{"compound": "glassy HfF4", "system": "top Hf atom (originally bonded to 6 F) carrying 1 CO, 1.39 nm² supercell", "method": "r2SCAN+rVV10", "remark": "one site of one small amorphous model", "Bader charge of the Hf atom [e]": 2.87, "total Bader charge of the ligands [e]": 0.07, "outward displacement of the Hf atom [Å]": -0.08, "length of the Hf atom's shortest bond to the surface [Å]": 2.06, "number of the Hf atom's remaining bonds to the surface": 4}
{"compound": "clean surface of amorphous HfO2", "system": "top Hf atom (originally bonded to 5 O) carrying 4 HCOO (the surface has 4 H on its O atoms), 1.19 nm² supercell", "method": "r2SCAN+rVV10", "remark": "a state may be metastable; one patch of a glass that a learned potential made", "Bader charge of the Hf atom [e]": 2.77, "total Bader charge of the ligands [e]": -2.99, "outward displacement of the Hf atom [Å]": 2.09, "length of the Hf atom's shortest bond to the surface [Å]": 1.96, "number of the Hf atom's remaining bonds to the surface": 2}
{"compound": "HfF4(100) + 1 HfF4 unit", "system": "added Hf atom (originally bonded to 6 F) carrying 2 acac (the surface has 2 F fewer), 1.52 nm² supercell", "method": "r2SCAN+rVV10", "Bader charge of the Hf atom [e]": 2.83, "total Bader charge of the ligands [e]": -1.14, "outward displacement of the Hf atom [Å]": 0.40, "length of the Hf atom's shortest bond to the surface [Å]": 2.06, "number of the Hf atom's remaining bonds to the surface": 3}